Computed values

Si2H6* + Cl* → SiH3SiH2* + HCl* on Si-terminated NiSi2(111) with a Cl precoverage of 8.7 per nm², A = 1.15 nm²; rev-vdW-DF2 (remark: not checked against measurements; the surface itself rearranges; the layer rearranges into a higher form than its reference, and a lower one may exist); ΔrE for separately adsorbed species 0.62 eV
Li_Ta in a-TaB2, site-averaged; r2SCAN (remark: a learned potential made the glass); q_Bader(Li) 0.86 e; Bader volume of Li 2.9 Å^3; magnetic moment on Li 0 μ_B; first-neighbour distance of the Li atom 2.19 Å
O vacancy with 2 F atoms added near the interface between orthorhombic Hf0.5Zr0.5O2(100) and amorphous Al2O3, depth in a-Al2O3 = 0.0 Å, relative to interface 1; r2SCAN (remark: one site in one model; a lower structure may be missing; includes a wider rearrangement of the stack; not checked against measurements); binding energy (positive if bound) relative to 2 separate atoms of interstitial F 6.0 Å into the orthorhombic Hf0.5Zr0.5O2 (Fermi level at the VBM of orthorhombic Hf0.5Zr0.5O2) 5.54 eV
m-zirconium dioxide, nearest-neighbor Si_Zr–Ga_Zr pair, charge 0, spin 1/2, about C1 symmetry, nucleus: O with 1 Si at 1.64 Å, 1 Ga at 2.04 Å and 1 Zr at 2.19 Å, 4.25 Å from the atom with the most spin; HSE06 (remark: a lower, rearranged state exists); p contribution to the site's PAW-sphere spin magnetisation 0.018 electrons
amorphous Al2O3 on an amorphous SiO2 substrate, O vacancy (charge +2; 2.6 Å into the amorphous Al2O3 from the interface; nearest its centre are O at 1.9 Å, Al at 2.0 Å and O at 2.3 Å) in a stack; PBEsol on HSE06 geometries (remark: atoms' shifts narrowly missed their lab check; one small model of the interface); initial-state shift in the 2p binding energy of one aluminum atom caused by the defect centered 2.9 Å away 1.46 eV; initial-state O 1s core-electron binding energy shift (ΔCEBE) induced by the defect on one atom lying 3.0 Å from its centre, the lower in value of 2 classes at that radius 0.66 eV; defect-induced initial-state O 1s binding-energy shift for one atom 3.0 Å from the defect center (higher-valued of 2 site types at that distance) 1.23 eV; initial-state shift in the 2p binding energy of one aluminum atom caused by the defect centered 3.0 Å away 1.25 eV; initial-state shift in the 1s binding energy of one oxygen atom caused by the defect centered 3.1 Å away 1.13 eV; initial-state O 1s core-electron binding energy shift (ΔCEBE) induced by the defect on one atom lying 3.2 Å from its centre, the lower in value of 2 classes at that radius 1.18 eV
α-cristobalite SiO2(101) (Si-H density 4.9 nm⁻²), O atom (in C2H5O2; bonded to H and C; donating an H bond to O) of reacted acetic acid (turned into C2H5O2 (with H from the slab, on Si)), surface coverage 0.61 nm⁻²; PBEsol ΔSCF on r2SCAN+rVV10 geometries (remark: not checked against measurements; other products may be lower); O 1s binding energy shift relative to O bonded to H and C in gas-phase AcOH -1.78 eV
ZnSnO3 in the amorphous state, reaction Zn-O + H2 → Zn-H + H-O of one molecule with one Zn-O bond, single site picked for low TS energy, d(Zn–O) = 2 Å, attacked Zn coordination 4 O, leaving O coordination 1 Zn + 2 Sn, angles to the bond at that O = 102°, 117°; PBE0-D3(BJ) on r2SCAN+rVV10 geometries (remark: barely checked against measurements; a learned potential made the glass; other bonds change too; probably about 0.2 eV too low, to judge by coupled cluster on molecules; the search is unsure in glasses with a metal; reducing the cations instead may be far more favourable); transition state energy ETS (referenced to the free gas and pristine glass) 0.77 eV; energy barrier relative to the most stable pre-reaction complex at the bond 0.30 eV
HfO2/SiO2 on Si0.75Ge0.25(001) pseudomorphically strained to Si, O atom (bonded to 2 Si at 1.61 to 1.63 Å with an angle of 147°; 2.5 Å from the defect's centre; 1.0 Å into the amorphous SiO2 from the Si0.75Ge0.25/SiO2 interface at the channel's upper face) at an O vacancy with added F (charge +1; at the Si0.75Ge0.25/SiO2 interface at the channel's upper face) in a stack; HSE06 (remark: one small model of the interface; the alloy is an ordered stand-in); net charge on O from ground-state IAO population analysis -0.89 e
the reaction Cu(hfac)(cod)(g) + 11/2 O3(g) → Cu(s) + cod(g) + 5/4 CF4(g) + 15/4 CO2(g) + 11/2 O2(g) + HF(g), cod: 1,5-cyclooctadiene, hfac: hexafluoroacetylacetonate; ωB97M-V with measured sublimation enthalpies (remark: this method missed its lab check); ΔHr at 298 K -23.55 eV
diamond cubic silicon in Fd-3m, nearest-neighbor Ni_i–In_Si pair, charge 0, spin 1/2, about Cs symmetry, nucleus: Si with 1 Ni at 2.27 Å and 4 Si at 2.34 to 2.45 Å, 2.27 Å from the atom with the most spin; PBEsol on HSE06 geometries (remark: the isotropic part lacks core polarization); A_iso(²⁹Si) -5.21 MHz; silicon-29 dipolar hyperfine coupling constant (A∥ − A_iso)/2 -7.12 MHz
transition state of the gas-phase ligand exchange Rh(Me-amd)(CO)2 + Zn(C2H5)2 → Rh(C2H5)(CO)2 + Zn(Me-amd)(C2H5), singlet path; Me-amd: N,N'-dimethylacetamidinate; ωB97X-D3(BJ); forming Zn–N bond length 2.15 Å; Zn–N Mayer bond order (forming bond) 0.23
methylated silica glass (SiCOH) with three Si atoms per methyl group (simulation cell Si30C10O55H30), reaction Si-O + H2S → Si-SH + H-O of one molecule with one Si-O bond, attack on Si bonded to 4 O, cleaving one typical 1.6 Å bond to O that bridges 2 Si at 145°; r2SCAN+rVV10 (remark: not checked against measurements; the glass is a bond-switching model); relative energy ΔE of the reactant complex (free gas + empty glass = 0) -0.34 eV
6-atom Nb cluster on clean beta-phase Si3N4(0001), prior to any reaction with the substrate; HSE06+D3(BJ)//r2SCAN+rVV10 (remark: the same calculation in r2SCAN+rVV10 missed its lab check; an atom lies within the surface; the surface is metastable, as it has a lower form; the flat form isn't level); energy of the heaped or upright form relative to the flat-lying form -0.27 eV
surface reaction Al(CH3)2Cl* → Al(CH3)2* + Cl* over η2-CuAl(001) (Al/Cu termination, b < c < a setting); r2SCAN+rVV10//rev-vdW-DF2 (remark: this method puts whole depositions too far uphill); ΔrE for separately adsorbed species 0.27 eV
monoclinic hafnia, nearest-neighbor Cu_i–Ba_Hf pair, charge 0, spin 1/2, about C1 symmetry, nucleus: Ba with 7 O at 2.35 to 2.62 Å, part of the defect, 3.13 Å from the atom with the most spin; PBEsol on HSE06 geometries (remark: the isotropic part lacks core polarization); isotropic ¹³⁷Ba hyperfine coupling a -3.58 MHz; anisotropic ¹³⁷Ba hyperfine parameter b (A∥ = a + 2b) 0.51 MHz
rhodium interstitial in amorphous Ge2As3Se5, defect charge +1, EF at mid-gap, mean over cells (lowest-energy site in each); r2SCAN (remark: not checked against measurements; a learned potential made the glass; the guest binds to a flaw of the glass in some cells); solution energy referenced to bulk Rh -0.17 eV; E_sol vs. isolated Rh atom -5.57 eV